First-principles data

PBEsol run on AuCd-type MoIr finished: resistivity at 300 K = 10 μΩ cm
PBEsol run on niobium finished: resistivity at 300 K = 16 μΩ cm [experimental value: resistivity 13.1 μΩ cm (bcc, 291 K)]